DFT results

Formula & Symmetry & Functional & Result \\
\hline
CsTaV$_{2}$O$_{8}$ & P2$_{1}$/m, monoclinic & DFT-r2SCAN & ⟨q$_{Bader}$⟩(Cs) 0.92 e; ⟨q$_{Bader}$⟩(Ta) 3.10 e; ⟨q$_{Bader}$⟩(V) 2.28 e; ⟨q$_{Bader}$⟩(O) -1.07 e \\
Mg$_{2}$SiSe$_{4}$ & I-42m, tetragonal & r²SCAN+rVV10 shifted to the HSE06 gap & energy at which direct absorption first reaches 1 per micrometre 4.01 eV; calculated optical absorption onset relative to E$_{g}$ 0.24 eV; energy at which direct absorption first reaches 10 per micrometre 4.21 eV; direct absorption coefficient at 589 nm 0.00 per μm; maximum theoretical PV efficiency for a 0.5-micrometer-thick absorber (direct absorption only) 0.0 % \\